Simulation summary

At the rev-vdW-DF2 level, the reaction W(cyclo[CCHCHCHCH])(Cp)* → W(Cp)* + cyclo[CCHCHCHCH]* on W(110) (remark: this method missed its lab check) shows an activation energy from the adsorbed reactant of 0.95 eV. According to r²SCAN+rVV10//rev-vdW-DF2, surface decomposition of CH2OH* to CHOH* + H* on the Si termination of tetragonal-phase MoSi2(112) (remark: the same calculation in rev-vdW-DF2 missed its lab check; the barrier may be too low, as DFT didn't follow the whole path) has an activation energy from the adsorbed reactant of 1.45 eV. According to optB88-vdW//rev-vdW-DF2, the loss of one N atom from adsorbed N2O to the Co(0001) surface, leaving NO* and N* (remark: the same calculation in rev-vdW-DF2 missed its lab check) has an activation energy from the adsorbed reactant of 0.32 eV and a transition-state energy relative to the gas-phase reactant of -0.50 eV. According to rev-vdW-DF2, the SiH2F2_ads → SiH2F_ads + F_ads step on the Ru/Si-terminated surface of CsCl-type RuSi(110) (remark: this method missed its lab check; it probably has a faster way to split) has an activation energy from the adsorbed reactant of 1.21 eV and a transition-state energy relative to the gas-phase reactant of -0.40 eV. At the rev-vdW-DF2 level, the loss of one H atom from adsorbed RuH(PF3) to the Ru(0001) surface, leaving Ru(PF3)* and H* (remark: this method missed its lab check; a bond is so stretched that an adsorbate may be little more than its pieces; a ligand is bound by another atom than usual) shows an activation energy from the adsorbed reactant of 0.17 eV. According to optB88-vdW//rev-vdW-DF2, the loss of one H atom from adsorbed CH3CH2CH2 to the Rh(211) surface, leaving CH3CHCH2* and H* (remark: the same calculation in rev-vdW-DF2 missed its lab check) has an activation energy from the adsorbed reactant of 0.17 eV. At the rev-vdW-DF2 level, the surface reaction CH3CH(CH3)NH2_ads → CH3CH(CH3)NH_ads + H_ads on NiSi(111), Ni/Si termination (remark: this method missed its lab check) shows an activation energy from the adsorbed reactant of 0.77 eV and a transition-state energy relative to the gas-phase reactant of -0.80 eV. According to r²SCAN+rVV10//rev-vdW-DF2, bond cleavage in MoO(NH3)(OH)* yielding MoO(NH2)(OH)* and H* on the Mo/N-terminated (001) facet of β-phase Mo2N (remark: the same calculation in rev-vdW-DF2 missed its lab check; the barrier may be too low, as DFT didn't follow the whole path) has an activation energy from the adsorbed reactant of 1.16 eV.